TM predicts that Rb2SrCaAsP (space group Pm) (+1.5% uniaxial deformation along [100]) has a theoretical band gap of 1.21 eV.
SevenNet-0 (machine-learned potential) gives AuSn4P2 (space group C2/m) a Voigt–Reuss–Hill shear modulus of 15.06 GPa, an aggregate Young's modulus Y (VRH) of 41.29 GPa, a Poisson's ratio (Voigt–Reuss–Hill average) of 0.371, an isotropic aggregate VP of 3.235 km/s, a transverse sound velocity vt of the polycrystalline aggregate of 1.465 km/s and a θD^el of 168.6 K.
HSE06+D3 predicts that tetradymite-type Bi2Te2Se has a theoretical band gap of 0.64 eV. Experiment gives Bi2Te2Se (R-3m) a band gap of 0.3 eV (n-type).
MS-PBEl predicts that Ta2Nb7 (space group C2/m) has an average DOS within approximately ±0.2 eV of the Fermi level of 1.444 states/eV per atom.
DFT-PBEsol gives 2H-YCuO2 (space group P6_3/mmc) (remark: doubtful: two programs disagree under PBEsol) a 193 nm extinction coefficient of 0.738.
rVV10 predicts that C34H16 (space group P2_1/c) has a theoretical Eg (direct) of 1.393 eV.
PET-OMAD-S (machine-learned potential) predicts that MgScInAl (space group Pmmm) has a volume of 19.8 Å³/atom.
SCAN+rVV10 predicts that CO2 (space group P4_2/mnm) (initialized in the P41212 phase) has a theoretical band gap of 7.11 eV.